{"formula": "wurtzite Al0.67Sc0.33N with B on 12.5% of the cation sites", "case": "stress-free, one quasi-random Al26Sc16B6N48 cell", "xc": "r²SCAN+rVV10", "mean Z*_⊥(N), perpendicular to c [e]": -2.80, "mean Z*_33 of N (3 ∥ c) [e]": -2.90}
{"formula": "Ca and Ti co-doped wurtzite GaN (16.7% and 16.7% of cation sites, respectively)", "case": "(0001) film, ε_xx = ε_yy = -2%, single SQS cell (Ga32Ca8Ti8N48)", "xc": "r²SCAN+rVV10", "mean Z*_⊥(N), perpendicular to c [e]": -2.78, "mean Z*_33 of N (3 ∥ c) [e]": -2.90}
{"formula": "Ca and Zr co-doped wurtzite AlN (4.17% and 4.17% of cation sites, respectively)", "case": "fully relaxed Al44Ca2Zr2N48 supercell, one special quasi-random structure", "xc": "r²SCAN+rVV10", "mean Z*_⊥(N), perpendicular to c [e]": -2.59, "mean Z*_33 of N (3 ∥ c) [e]": -2.75}
{"formula": "wurtzite GaN with Be on 8.33% of the cation sites and Si on 8.33% of the cation sites", "case": "stress-free, one quasi-random Ga40Be4Si4N48 cell", "xc": "r²SCAN+rVV10", "mean Z*_⊥(N), perpendicular to c [e]": -2.61, "mean Z*_33 of N (3 ∥ c) [e]": -2.73}
{"formula": "Mg and W co-doped wurtzite AlN (25% and 8.33% of cation sites, respectively)", "case": "fully relaxed Al32Mg12W4N48 supercell, one special quasi-random structure", "xc": "r²SCAN+rVV10", "mean Z*_⊥(N), perpendicular to c [e]": -2.50, "mean Z*_33 of N (3 ∥ c) [e]": -2.70}
{"formula": "wurtzite GaN with Zn on 8.33% of the cation sites and Zr on 8.33% of the cation sites", "case": "(0001) film at -2% biaxial strain, one quasi-random Ga40Zn4Zr4N48 cell", "xc": "r²SCAN+rVV10", "mean Z*_⊥(N), perpendicular to c [e]": -2.68, "mean Z*_33 of N (3 ∥ c) [e]": -2.87}
{"formula": "wurtzite GaN with Sr on 12.5% of the cation sites and Ge on 12.5% of the cation sites", "case": "stress-free, one quasi-random Ga36Sr6Ge6N48 cell", "xc": "r²SCAN+rVV10", "mean Z*_⊥(N), perpendicular to c [e]": -2.70, "mean Z*_33 of N (3 ∥ c) [e]": -2.78}
{"formula": "Sr and Si co-doped wurtzite AlN (8.33% and 8.33% of cation sites, respectively)", "case": "fully relaxed Al40Sr4Si4N48 supercell, one special quasi-random structure", "xc": "r²SCAN+rVV10", "mean Z*_⊥(N), perpendicular to c [e]": -2.59, "mean Z*_33 of N (3 ∥ c) [e]": -2.73}
{"formula": "Mg and Ta co-doped wurtzite GaN (8.33% and 4.17% of cation sites, respectively)", "case": "fully relaxed Ga42Mg4Ta2N48 supercell, one special quasi-random structure", "xc": "r²SCAN+rVV10", "mean Z*_⊥(N), perpendicular to c [e]": -2.63, "mean Z*_33 of N (3 ∥ c) [e]": -2.78}
{"formula": "Mg and Hf co-doped wurtzite AlN (8.33% and 8.33% of cation sites, respectively)", "case": "fully relaxed Al40Mg4Hf4N48 supercell, one special quasi-random structure", "xc": "r²SCAN+rVV10", "mean Z*_⊥(N), perpendicular to c [e]": -2.58, "mean Z*_33 of N (3 ∥ c) [e]": -2.78}
{"formula": "Mg and Si co-doped wurtzite AlN (16.7% and 16.7% of cation sites, respectively)", "case": "(0001) film, ε_xx = ε_yy = -1%, single SQS cell (Al32Mg8Si8N48)", "xc": "r²SCAN+rVV10", "mean Z*_⊥(N), perpendicular to c [e]": -2.52, "mean Z*_33 of N (3 ∥ c) [e]": -2.65}
{"formula": "Ca and Ti co-doped wurtzite AlN (8.33% and 8.33% of cation sites, respectively)", "case": "(0001) film, ε_xx = ε_yy = -2%, single SQS cell (Al40Ca4Ti4N48)", "xc": "r²SCAN+rVV10", "mean Z*_⊥(N), perpendicular to c [e]": -2.62, "mean Z*_33 of N (3 ∥ c) [e]": -2.78}
{"formula": "Be and Hf co-doped wurtzite GaN (25% and 25% of cation sites, respectively)", "case": "fully relaxed Ga24Be12Hf12N48 supercell, one special quasi-random structure", "xc": "r²SCAN+rVV10", "mean Z*_⊥(N), perpendicular to c [e]": -2.75, "mean Z*_33 of N (3 ∥ c) [e]": -3.00}
{"formula": "Mg and Si co-doped wurtzite AlN (8.33% and 8.33% of cation sites, respectively)", "case": "(0001) film, ε_xx = ε_yy = 0%, single SQS cell (Al40Mg4Si4N48)", "xc": "r²SCAN+rVV10", "mean Z*_⊥(N), perpendicular to c [e]": -2.52, "mean Z*_33 of N (3 ∥ c) [e]": -2.67}
{"formula": "Mg and Zr co-doped wurtzite AlN (25% and 25% of cation sites, respectively)", "case": "fully relaxed Al24Mg12Zr12N48 supercell, one special quasi-random structure", "xc": "r²SCAN+rVV10", "mean Z*_⊥(N), perpendicular to c [e]": -2.76, "mean Z*_33 of N (3 ∥ c) [e]": -2.98}
{"formula": "Ga0.75Sc0.25N (wurtzite), Al content 25% of cation sites", "case": "fully relaxed Ga24Sc12Al12N48 supercell, one special quasi-random structure", "xc": "r²SCAN+rVV10", "mean Z*_⊥(N), perpendicular to c [e]": -2.74, "mean Z*_33 of N (3 ∥ c) [e]": -2.90}
{"formula": "wurtzite AlN with Zn on 4.17% of the cation sites and Sn on 4.17% of the cation sites", "case": "stress-free, one quasi-random Al44Zn2Sn2N48 cell", "xc": "r²SCAN+rVV10", "mean Z*_⊥(N), perpendicular to c [e]": -2.54, "mean Z*_33 of N (3 ∥ c) [e]": -2.69}
{"formula": "Ca and Hf co-doped wurtzite AlN (16.7% and 16.7% of cation sites, respectively)", "case": "(0001) film, ε_xx = ε_yy = -2%, single SQS cell (Al32Ca8Hf8N48)", "xc": "r²SCAN+rVV10", "mean Z*_⊥(N), perpendicular to c [e]": -2.70, "mean Z*_33 of N (3 ∥ c) [e]": -2.80}
{"formula": "Al0.67Sc0.33N (wurtzite), Lu content 16.7% of cation sites", "case": "fully relaxed Al24Sc16Lu8N48 supercell, one special quasi-random structure", "xc": "r²SCAN+rVV10", "mean Z*_⊥(N), perpendicular to c [e]": -2.84, "mean Z*_33 of N (3 ∥ c) [e]": -3.02}
{"formula": "Zn and Zr co-doped wurtzite GaN (4.17% and 4.17% of cation sites, respectively)", "case": "fully relaxed Ga44Zn2Zr2N48 supercell, one special quasi-random structure", "xc": "r²SCAN+rVV10", "mean Z*_⊥(N), perpendicular to c [e]": -2.67, "mean Z*_33 of N (3 ∥ c) [e]": -2.82}
{"formula": "Al0.67Sc0.33N (wurtzite), Y content 8.33% of cation sites", "case": "(0001) film, ε_xx = ε_yy = +3%, single SQS cell (Al28Sc16Y4N48)", "xc": "r²SCAN+rVV10", "mean Z*_⊥(N), perpendicular to c [e]": -2.82, "mean Z*_33 of N (3 ∥ c) [e]": -3.09}
{"formula": "Mg and Ti co-doped wurtzite AlN (25% and 25% of cation sites, respectively)", "case": "fully relaxed Al24Mg12Ti12N48 supercell, one special quasi-random structure", "xc": "r²SCAN+rVV10", "mean Z*_⊥(N), perpendicular to c [e]": -2.69, "mean Z*_33 of N (3 ∥ c) [e]": -2.85}
{"formula": "Ga0.75Sc0.25N (wurtzite), B content 4.17% of cation sites", "case": "fully relaxed Ga34Sc12B2N48 supercell, one special quasi-random structure", "xc": "r²SCAN+rVV10", "mean Z*_⊥(N), perpendicular to c [e]": -2.76, "mean Z*_33 of N (3 ∥ c) [e]": -2.91}
{"formula": "wurtzite AlN with B on 8.33% of the cation sites and La on 8.33% of the cation sites", "case": "stress-free, one quasi-random Al40B4La4N48 cell", "xc": "r²SCAN+rVV10", "mean Z*_⊥(N), perpendicular to c [e]": -2.66, "mean Z*_33 of N (3 ∥ c) [e]": -2.82}
{"formula": "wz-AlN containing Mg and Zr at overall cation-site fractions of 12.5% and 12.5%, with the dopants filling consecutive (0001) cation layers in turn", "case": "fully relaxed Al36Mg6Zr6N48 supercell", "xc": "r²SCAN+rVV10", "mean Z*_⊥(N), perpendicular to c [e]": -2.65, "mean Z*_33 of N (3 ∥ c) [e]": -2.75}
{"formula": "Mg and Nb co-doped wurtzite GaN (16.7% and 8.33% of cation sites, respectively)", "case": "fully relaxed Ga36Mg8Nb4N48 supercell, one special quasi-random structure", "xc": "r²SCAN+rVV10", "mean Z*_⊥(N), perpendicular to c [e]": -2.66, "mean Z*_33 of N (3 ∥ c) [e]": -2.81}
{"formula": "Ca and Sn co-doped wurtzite GaN (12.5% and 12.5% of cation sites, respectively)", "case": "fully relaxed Ga36Ca6Sn6N48 supercell, one special quasi-random structure", "xc": "r²SCAN+rVV10", "mean Z*_⊥(N), perpendicular to c [e]": -2.69, "mean Z*_33 of N (3 ∥ c) [e]": -2.79}
{"formula": "Al0.75Sc0.25N (wurtzite), Y content 8.33% of cation sites", "case": "fully relaxed Al32Sc12Y4N48 supercell, one special quasi-random structure", "xc": "r²SCAN+rVV10", "mean Z*_⊥(N), perpendicular to c [e]": -2.77, "mean Z*_33 of N (3 ∥ c) [e]": -2.93}
{"formula": "Mg and Ge co-doped wurtzite AlN (16.7% and 16.7% of cation sites, respectively)", "case": "fully relaxed Al32Mg8Ge8N48 supercell, one special quasi-random structure", "xc": "r²SCAN+rVV10", "mean Z*_⊥(N), perpendicular to c [e]": -2.51, "mean Z*_33 of N (3 ∥ c) [e]": -2.65}
{"formula": "Al0.75Sc0.25N (wurtzite), La content 8.33% of cation sites", "case": "(0001) film, ε_xx = ε_yy = -2%, single SQS cell (Al32Sc12La4N48)", "xc": "r²SCAN+rVV10", "mean Z*_⊥(N), perpendicular to c [e]": -2.85, "mean Z*_33 of N (3 ∥ c) [e]": -2.96}
{"formula": "Ca and V co-doped wurtzite AlN (33.3% and 16.7% of cation sites, respectively)", "case": "fully relaxed Al24Ca16V8N48 supercell, one special quasi-random structure", "xc": "r²SCAN+rVV10", "mean Z*_⊥(N), perpendicular to c [e]": -2.68, "mean Z*_33 of N (3 ∥ c) [e]": -2.65}
{"formula": "Ca and V co-doped wurtzite AlN (4.17% and 2.08% of cation sites, respectively)", "case": "fully relaxed Al45Ca2VN48 supercell, one special quasi-random structure", "xc": "r²SCAN+rVV10", "mean Z*_⊥(N), perpendicular to c [e]": -2.55, "mean Z*_33 of N (3 ∥ c) [e]": -2.71}